With LAK on r2SCAN geometries, we obtain for an O atom (bonded to 2 In and 1 Ga at 1.82 to 2.19 Å) in amorphous InGaZnO4 of low density (5.24 g/cm³) (defect-free, quenched sample 6) (remark: such values missed their lab check; a learned potential made the glass) an electric quadrupole coupling constant C_Q of the O-17 nucleus of 3.21 MHz.
Calculations on an O atom (bonded to 4 In at 2.14 to 2.28 Å) in amorphous 3:1:1 indium-gallium-zinc oxide (pristine, quenched model 2) with r2SCAN with semicore states (remark: such values missed their lab check; a learned potential made the glass) yield an electric quadrupole coupling constant C_Q of the O-17 nucleus of 2.21 MHz.
Calculations on an O atom (bonded to 4 Zn at 1.87 to 2.17 Å) in amorphous In-Zn oxide (In:Zn = 1:3) (defect-free, quenched sample 3) with HSE06 on r2SCAN geometries (remark: such values missed their lab check; a learned potential made the glass) yield an electric quadrupole coupling constant C_Q of the O-17 nucleus of 1.88 MHz.
Calculations on an O atom (bonded to 2 In and 2 Zn at 1.94 to 2.07 Å) in amorphous In-Ga-Zn oxide (In:Ga:Zn = 1:1:2) (defect-free, quenched sample 4) with r2SCAN with semicore states (remark: such values missed their lab check; a learned potential made the glass) yield an electric quadrupole coupling constant C_Q of the O-17 nucleus of -1.48 MHz.